Simulation summary

Q: What does GGA-PBEsol give for hexagonal AsBaRb (P6₃/mmc)?
A: The bulk modulus B0 is 28 GPa.

Q: What does r²SCAN give for orthorhombic HgPbS (Pmn2₁)?
A: The average electronic part of the relative permittivity is 9.964 and the direction-averaged n(0) is 3.157.

Task: estimate the LDA+U result for AgCuGa2O4 (P-6m2) (-3.6% biaxial strain in the (0001) plane) (remark: without LO-TO splitting).
Answer: ω_max(Γ) 769 cm⁻¹

Q: What does GGA-PBEsol give for rhombohedral Al₄As₄InSb (R3m) (ε_biax = +1% in the (112̄0) plane)?
A: The E_strain is 2.015 meV per atom and the mean in-plane stress (negative in compression) is 1.278 GPa.

Task: estimate the rigid-ion Morse (force field) result for orthorhombic BaNiO₂ (Cmcm) (+1.2% shear, axes [001] and [010]) (remark: doubtful: it relaxed to a cell whose proportions differ from the given one's by over 8%).
Answer: min. optical phonon freq. at Γ (imag. as negative) 52.56 cm⁻¹

Q: What does HSE give for tetragonal C₄MoW₄ (I4/m)?
A: The DOS within ~0.2 eV of EF is 0.456 states/eV per atom.

Task: estimate the rVV10 result for tetragonal SSe₃Ta₄Zr₄ (I4mm) (keeping the Ti₄Ta₄Se₃S lattice).
Answer: DOS within ~0.4 eV of EF 0.528 states/eV per atom

Task: estimate the r²SCAN result for La2CoRh2Ni (C2/m).
Answer: cell volume per atom 17.3 Å3/atom